Compound, Symmetry, Method, Lowest optical phonon at the zone centre (negative if imaginary) [cm⁻¹]
BeGeSb₂, I4̄2d, PET-OMat-S (machine-learned potential), 69.23
Sn₃Cu₂Au, R3̄, DFT (PBEsol), 58.56